| compound | symmetry | case | functional | remark | hole effective mass (harmonic mean over directions) [m_e] |
|---|---|---|---|---|---|
| In3GaTe4 | I422 | +3% biaxial strain in the (001) plane | PBE | doubtful: the gap is so narrow that the bands may be inverted | 0.403 |
| GeBi₂Sb₂S₇ | P3m1 | - | rev-vdW-DF2 | - | 0.413 |
| Sb2O2Te | R3m | - | PBEsol | doubtful: the gap is so narrow that the bands may be inverted | 0.184 |
| ordered Sn₀.₅Ge₀.₅O₂ | Pnc2 | +3% (001) biaxial strain, out-of-plane dimension fixed | r2SCAN | doubtful | 1.999 |
| LaYAl₂O₆ (lanthanum yttrium aluminum oxide) | P4/mmm | - | LDA | doubtful | 0.841 |
| ordered Hf₀.₂₅Ti₀.₇₅O₂ | C2/m | uniaxially strained by +1.6% along [001] | PBEsol | - | 3.637 |
| MgAl₂TiO₆ (magnesium aluminum titanium oxide) | P4/mmm | - | r2SCAN | - | 0.710 |
| LaYGeI₂ | - | freestanding sheet | PBEsol | doubtful: the gap is so narrow that the bands may be inverted | 0.457 |